Computed values

## Ca5PdAu4, (110) film, about 8 Å thick
r²SCAN results
density of states N(E) averaged over approximately E_F ± 0.2 eV: 0.560 states/eV per atom

## TaPt (001) [Pmma], 9.9 Å film
r²SCAN results
density of states N(E) averaged over approximately E_F ± 0.2 eV: 0.816 states/eV per atom

## Mg2Pd2In3 [C2/m]
LDA results
density of states N(E) averaged over approximately E_F ± 0.2 eV: 0.281 states/eV per atom

## MnPd4Al5 (110) [P4/mmm], 8.5 Å film
HSE06 results
density of states N(E) averaged over approximately E_F ± 0.2 eV: 0.304 states/eV per atom
spin polarisation near the Fermi level: -16.68 %
largest local magnetic moment (spin contribution): 3.954 μ_B

## V4Mo3 [R-3m]
r2SCAN+SOC results
density of states N(E) averaged over approximately E_F ± 0.2 eV: 0.869 states/eV per atom

## Hf2MoRu (110) [P4/mmm], 4.6 Å film
r²SCAN results
density of states N(E) averaged over approximately E_F ± 0.2 eV: 1.036 states/eV per atom

## CaPd2InGa [P4/nmm], (100) surface, 4.3 Å film
HSE06 results
density of states N(E) averaged over approximately E_F ± 0.2 eV: 0.415 states/eV per atom

## HfNiGe2 (100) [Pmn21], 3.9 Å film
r²SCAN results
density of states N(E) averaged over approximately E_F ± 0.2 eV: 0.348 states/eV per atom

## Zr2BN [Cmcm]
r²SCAN results
density of states N(E) averaged over approximately E_F ± 0.2 eV: 0.279 states/eV per atom

## Mg4ZnSn3 [P4/mmm]
HISS results
density of states N(E) averaged over approximately E_F ± 0.2 eV: 0.323 states/eV per atom

## Pd2NiAu (110) [P4/mmm], 3.9 Å film
r2SCAN+rVV10 results
remark: doubtful: the run may have ended in a false, metastable or unconverged electronic or spin state
density of states N(E) averaged over approximately E_F ± 0.2 eV: 0.987 states/eV per atom
spin polarisation near the Fermi level: -66.26 %
largest local magnetic moment (spin contribution): 1.180 μ_B

## Pt2Cu3 [P42/m]
LDA (VWN) results
density of states N(E) averaged over approximately E_F ± 0.2 eV: 0.575 states/eV per atom

## Ti5Co6Ni (001) [Immm], 11.8 Å film
r2SCAN+rVV10 results
density of states N(E) averaged over approximately E_F ± 0.2 eV: 0.831 states/eV per atom

## RhPtNiAl3 [P4mm], (110) surface, 4.1 Å film
r²SCAN results
density of states N(E) averaged over approximately E_F ± 0.2 eV: 0.612 states/eV per atom

## YNiIn [P-62m], (10-10) surface, 12.7 Å film
HSE06 results
density of states N(E) averaged over approximately E_F ± 0.2 eV: 0.573 states/eV per atom

## Co2Cu5 (001) [C2/m], 7.6 Å film
HSE12s results
remark: doubtful: the cells may be in different spin or electronic states, so their differences needn't come from the stated change
density of states N(E) averaged over approximately E_F ± 0.2 eV: 0.253 states/eV per atom
spin polarisation near the Fermi level: -7.15 %
largest local magnetic moment (spin contribution): 2.471 μ_B

## YZr2Ga [Cmcm]
r²SCAN results
density of states N(E) averaged over approximately E_F ± 0.2 eV: 1.046 states/eV per atom

## V6W5Mo (001) [Immm], 19.3 Å film
HSE06 results
density of states N(E) averaged over approximately E_F ± 0.2 eV: 0.703 states/eV per atom

## Ba2LaRhO6 (110) [Fm-3m], 12.0 Å film
PBEsol results
density of states N(E) averaged over approximately E_F ± 0.2 eV: 0.412 states/eV per atom
spin polarisation near the Fermi level: -76.05 %
largest local magnetic moment (spin contribution): 1.007 μ_B

## Rh7Co2 (0001) [P-31m], 12.8 Å film
r²SCAN results
remark: not the ground state
density of states N(E) averaged over approximately E_F ± 0.2 eV: 1.119 states/eV per atom
spin polarisation near the Fermi level: -4.49 %
largest local magnetic moment (spin contribution): 2.309 μ_B

## AuSn4, thin (010)-oriented layer, about 12 Å thick, with In for the outermost Sn
HSE06 results
remark: doubtful
density of states N(E) averaged over approximately E_F ± 0.2 eV: 0.395 states/eV per atom

## Y3PdZn3Ge2 [P-62m]
PBEsol results
density of states N(E) averaged over approximately E_F ± 0.2 eV: 0.415 states/eV per atom
isotropic shear modulus μ (Hill approximation): 50.63 GPa
E_VRH: 128.6 GPa
elastic constant C11: 141.6 GPa
elastic constant C12: 42.76 GPa
elastic constant C13: 84.51 GPa

## TaVMo (100) [P4/nmm], 6.2 Å film
r2SCAN+SOC results
density of states N(E) averaged over approximately E_F ± 0.2 eV: 0.896 states/eV per atom

## Ca2Pd4InSn, thin (10-10)-oriented layer, about 8 Å thick, with Eu for the outermost Ca
PBEsol results
density of states N(E) averaged over approximately E_F ± 0.2 eV: 1.162 states/eV per atom
spin polarisation near the Fermi level: 57.96 %
largest local magnetic moment (spin contribution): 6.833 μ_B